DFT results

PuCoCsSe3 (space group Cmcm) | r2SCAN+rVV10 | average Cs Bader charge: 0.80 e | average Co Bader charge: 0.67 e | average Pu Bader charge: 1.73 e | average Se Bader charge: -1.07 e
CuMgLa (space group C2/m) | r²SCAN | average La Bader charge: 1.07 e | average Mg Bader charge: 0.49 e | average Cu Bader charge: -1.56 e
Ga4Ni3Mg2 (space group Fmmm) | r²SCAN | average Mg Bader charge: 1.59 e | average Ni Bader charge: -0.70 e | average Ga Bader charge: -0.27 e
TiIrPtGa (space group I-4m2) | r²SCAN | average Ti Bader charge: 1.57 e | average Ir Bader charge: -1.07 e | average Pt Bader charge: -1.04 e | average Ga Bader charge: 0.54 e
C10H18O6 (space group P21/c) | r2SCAN+rVV10 | average C Bader charge: 0.29 e | average H Bader charge: 0.23 e | average O Bader charge: -1.18 e
Sr6Se5S (space group C2/m) | r2SCAN+rVV10 | average Sr Bader charge: 1.51 e | average Se Bader charge: -1.50 e | average S Bader charge: -1.54 e
NiNa4TeO6 (space group P-1) | r2SCAN+U | average Na Bader charge: 0.87 e | average Ni Bader charge: 1.29 e | average Te Bader charge: 3.32 e | average O Bader charge: -1.35 e
Mn4YSe8 (space group R-3m) | r²SCAN | average Y Bader charge: 1.97 e | average Mn Bader charge: 1.20 e | average Se Bader charge: -0.85 e
Y3Au4Al2 (space group Amm2) | r²SCAN | average Y Bader charge: 1.78 e | average Au Bader charge: -1.94 e | average Al Bader charge: 1.22 e
orthorhombic CuGeO3 | r2SCAN+U | average Cu Bader charge: 1.27 e | average Ge Bader charge: 2.47 e | average O Bader charge: -1.25 e
BiPtAs (space group P213) | r²SCAN | average Pt Bader charge: -0.60 e | average Bi Bader charge: 0.64 e | average As Bader charge: -0.04 e
Rh2Y2Ca (space group P4/mbm) | r²SCAN | average Ca Bader charge: 1.14 e | average Y Bader charge: 1.52 e | average Rh Bader charge: -2.09 e
PuCdF6 (space group R-3m) | r2SCAN+U | average Cd Bader charge: 1.58 e | average Pu Bader charge: 2.79 e | average F Bader charge: -0.73 e
CaPtSn3 (space group I4mm) | r²SCAN | average Ca Bader charge: 1.46 e | average Pt Bader charge: -1.43 e | average Sn Bader charge: -0.01 e
InRh8Ca3 (space group R3m) | r²SCAN | average Ca Bader charge: 1.34 e | average Rh Bader charge: -0.58 e | average In Bader charge: 0.62 e
C14H14Cl2CuN2O2 (space group P-1) | r2SCAN+rVV10 | average N Bader charge: -1.30 e | average H Bader charge: 0.10 e | average Cu Bader charge: 1.11 e | average C Bader charge: 0.27 e | average O Bader charge: -1.19 e | average Cl Bader charge: -0.67 e
RuNi3Y2 (space group R-3m) | r²SCAN | average Y Bader charge: 1.51 e | average Ni Bader charge: -0.64 e | average Ru Bader charge: -1.11 e
Bi3Tm5 (space group Pnma) | r2SCAN+rVV10 | average Tm Bader charge: 1.15 e | average Bi Bader charge: -1.88 e
Nb5BaO13 (space group Pbcm) | r²SCAN | average Ba Bader charge: 1.70 e | average Nb Bader charge: 2.82 e | average O Bader charge: -1.21 e
Mg8Zn2Al (space group Immm) | r²SCAN | average Mg Bader charge: 1.34 e | average Zn Bader charge: -3.32 e | average Al Bader charge: -4.09 e
UCuCl6 (space group C2/m) | r2SCAN+U+rVV10 | average Cu Bader charge: 0.73 e | average U Bader charge: 2.48 e | average Cl Bader charge: -0.54 e
Sn3Ir2Zr3 (space group P-62m) | r²SCAN | average Zr Bader charge: 1.58 e | average Ir Bader charge: -1.76 e | average Sn Bader charge: -0.41 e
Zn2Cu10Sb4S13 (space group I-42m) | r²SCAN | average Cu Bader charge: 0.51 e | average Zn Bader charge: 0.86 e | average Sb Bader charge: 1.09 e | average S Bader charge: -0.86 e
Ba2SiP2 (space group P21/c) | r2SCAN+rVV10 | average Ba Bader charge: 1.33 e | average Si Bader charge: 0.84 e | average P Bader charge: -1.74 e